Simulation summary

HSE06 ΔSCF on r²SCAN+rVV10 geometries gives a C atom (in C12H30N4W; bonded to 3 H and N; C-N 1.48 Å) of reacted W(NtBu)2(NMe2)2 (turned into C12H31N4OW (with OH from the slab, on Hf and O)) on hydroxylated monoclinic HfO2(-111), with 2.3 terminal OH and 2.3 bridging OH per nm² (coverage 0.57 per nm²) (remark: not checked against measurements; other products may be lower) a shift in C 1s binding energy relative to C bonded to 3 H and N in gaseous BTBMW of -1.25 eV.
r²SCAN ΔSCF on r²SCAN+rVV10 geometries gives a C atom (bonded to 2 H, N and C) of intact adsorbed (3-aminopropyl)triethoxysilane on hydroxylated m-ZrO2(-111) at a bridging OH coverage of 4.5 nm⁻² (adsorbed at an areal density of 0.75/nm²) (remark: not checked against measurements; a bond of the surface opens) a core-level C 1s binding-energy shift (relative to C bonded to 2 H, N and C in gaseous APTES) of -0.36 eV, an initial-state part of the C 1s shift (relative to C bonded to 2 H, N and C in gaseous APTES) of 0.81 eV and a final-state (screening) part of the C 1s shift (relative to C bonded to 2 H, N and C in gaseous APTES) of -1.17 eV.
HSE06 ΔSCF on r²SCAN+rVV10 geometries gives a C atom (in C5H16NSi, which has no bond to the surface; bonded to 3 H and Si; C-Si 1.85 Å; one of 2 alike) of reacted SiMe3(NMe2) (turned into C5H16NSi (with H from the slab, with no bond to the surface)) on α-quartz SiO2(10-10) with 7.6 vicinal silanols per nm² (coverage 0.76 per nm²) (remark: not checked against measurements; other products may be lower) a C 1s binding energy shift vs. C bound to 3 H and Si in gas-phase DMATMS of 0.77 eV.
RPBE ΔSCF on r²SCAN+rVV10 geometries gives a C atom (bonded to 2 H and 2 C, and to Ru of the surface) of intact adsorbed CpH on adsorbate-free Ru(0001) (adsorbed at an areal density of 0.99/nm²) (remark: not checked against measurements) a core-level C 1s binding-energy shift (relative to C bonded to 2 H and 2 C in gaseous CpH, after adding the adsorbate-free surface's work function) of -1.25 eV.
PBEsol ΔSCF on r²SCAN+rVV10 geometries predicts that a C atom (in C5H2F6O2; bonded to H and 2 C) of reacted hexafluoroacetylacetone (enol) (inserted into a surface Si-Si bond) on Si(100)-(2×1):F with F–Si–Si–F dimers (adsorbed at an areal density of 0.85/nm²) (remark: not checked against measurements; other products may be lower) has a C 1s core-level shift (CLS) referenced to C bonded to H and 2 C atoms in gas-phase hexafluoroacetylacetone (Hhfac) of -1.42 eV.
PBEsol ΔSCF on r²SCAN geometries predicts that the calcium-carbon pair (Ca_Al–C_Al) in corundum (Al2O3) (charge 0, atom: C with 3 O at 1.25 to 1.33 Å and 1 Ca at 2.99 Å, part of the defect) (remark: such values missed their lab check; less sure, as charge may have moved towards the hole) has a C 1s binding energy minus that of carbon substituting for aluminum in charge state +1 of -0.50 eV.
PBEsol ΔSCF on r²SCAN+rVV10 geometries predicts that a C atom (in C6H17N2Si; bonded to 2 H and Si, and to Si of the surface) of reacted SiMe2(NMe2)2 (split into C6H17N2Si (on N and Si) and H (on N)) on pristine β-Si3N4(0001) (adsorbed at an areal density of 0.67/nm²) (remark: not checked against measurements; the surface is metastable, as it has a lower form; other products may be lower) has a ΔE_b(C 1s) vs. C bound to 3 H and one Si in gaseous (CH3)2Si[N(CH3)2]2 of -0.21 eV.
PBEsol ΔSCF on r²SCAN+rVV10 geometries gives a C atom (bonded to 3 H and C; one of 2 alike) of intact adsorbed AlMe2(OiPr) on bare cubic TaN(100), distorted (coverage 0.65 per nm²) (remark: not checked against measurements; the thin slab distorts; the surface is metastable, as it has a lower form; the slab is probably too thin, so it may be 0.4 eV off; the hole is probably overscreened in this small cell) a core-level C 1s binding-energy shift (relative to C bonded to 3 H and C in gaseous AlMe2(OiPr), after adding the adsorbate-free surface's work function) of -1.09 eV.
PBEsol ΔSCF on r²SCAN+rVV10 geometries predicts that a C atom (in C11H10Co2O5; bonded to O and Co, and to 3 W of the surface; one of 3 alike) of the adsorbed product of the step CCTBA → CO* + C11H10Co2O5* (CCTBA dissociates at its Co-C bond) on bare W(110) (coverage 0.88 per nm²) (remark: not checked against measurements; the product may have lower forms) has a core-level C 1s binding-energy shift (relative to C bonded to O and Co in gaseous CCTBA, a mean over 6 such atoms, after adding the adsorbate-free surface's work function) of -3.31 eV.
r²SCAN ΔSCF on r²SCAN+rVV10 geometries gives a C atom (in C3H8N; bonded to 3 H and C) of the adsorbed product of the step Zr(NEtMe)4 → Zr(NEtMe)3* + NEtMe* on clean (100) surface of TiN (adsorbed at an areal density of 0.86/nm²) (remark: not checked against measurements; the product may have lower forms; the hole is probably overscreened in this small cell) a core-level C 1s binding-energy shift (relative to C bonded to 3 H and C in gaseous Zr(NEtMe)4, after adding the adsorbate-free surface's work function) of -1.48 eV and a final-state (screening) part of the C 1s shift (relative to C bonded to 3 H and C in gaseous Zr(NEtMe)4, after adding the adsorbate-free surface's work function) of -1.76 eV.
PBEsol ΔSCF on r²SCAN+rVV10 geometries predicts that a C atom (bonded to 2 H and C, and to Cu of the surface; one of 2 alike) of intact adsorbed C2H4 on adsorbate-free Cu(100) (adsorbed at an areal density of 0.99/nm²) (remark: not checked against measurements) has an E_B(C 1s) + Φ(adsorbate-free surface) − E_B(C 1s, C bonded to 2 H and C in C2H4 gas) of -2.15 eV.
HSE06 ΔSCF gives a C atom (bonded to 1 C at 1.64 Å and 3 Si at 1.90 to 1.92 Å; 3.2 Å from the defect's centre; 1.3 Å into the 4H-SiC from the interface at the Si face (0001) of 4H-SiC) at a regular C-C bond with added 2 H (charge +2; 0.1 Å into the 4H-SiC from the interface at the Si face (0001) of 4H-SiC) in a stack of 4H-SiC/SiO2 heterostructure formed on the polar faces (model no. 4) (remark: atoms' shifts narrowly missed their lab check; one small model of the interface; a bond of the stack has broken; the named bond stays whole, and another breaks) a C 1s core-level shift relative to the mean binding energy inside defect-free 4H-SiC of 1.44 eV.
r²SCAN ΔSCF on r²SCAN+rVV10 geometries predicts that a C atom (in C6H14N; bonded to H, N and 2 C; one of 2 alike) of the adsorbed product of the step SiH3(NiPr2) → SiH3* + NiPr2* on clean (10-10) surface of AlN (adsorbed at an areal density of 1.08/nm²) (remark: not checked against measurements; the product may have lower forms) has a core-level C 1s binding-energy shift (relative to C bonded to H, N and 2 C in gaseous SiH3(NiPr2)) of -0.73 eV, an initial-state part of the C 1s shift (relative to C bonded to H, N and 2 C in gaseous SiH3(NiPr2)) of 0.62 eV and a final-state (screening) part of the C 1s shift (relative to C bonded to H, N and 2 C in gaseous SiH3(NiPr2)) of -1.35 eV.
HSE06 ΔSCF on r²SCAN+rVV10 geometries predicts that a C atom (bonded to 3 H and C) of intact adsorbed EtSH on fluorinated wurtzite ZnO(10-10), with 11.9 F per nm² (coverage 0.75 per nm²) (remark: not checked against measurements; the surface is metastable, as it has a lower form; a bond of the surface opens) has a shift in carbon 1s binding energy from that of C bonded to 3 H and C in ethyl mercaptan vapor of 0.62 eV.
PBEsol ΔSCF on r²SCAN+rVV10 geometries gives a C atom (bonded to 3 H and Si; one of 4 alike) of intact adsorbed SiMe3(NHSiMe3) on bare Mo(110) (coverage 0.89 per nm²) (remark: not checked against measurements; the hole is probably overscreened in this small cell; a charge-transfer final state, so the main line may lie higher) a core-level C 1s binding-energy shift (relative to C bonded to 3 H and Si in gaseous SiMe3(NHSiMe3), a mean over 4 such atoms, after adding the adsorbate-free surface's work function) of 0.13 eV.
PBEsol ΔSCF on r²SCAN+rVV10 geometries gives a C atom (bonded to 3 H and N; one of 4 alike) of intact adsorbed SiMe2(NMe2)2 on adsorbate-free Rh(111) (adsorbed at an areal density of 1.01/nm²) (remark: not checked against measurements) a vacuum-referenced C 1s binding-energy shift (work function of the adsorbate-free surface added) vs. gas-phase SiMe2(NMe2)2 (C bonded to 3 H and N) of -0.19 eV.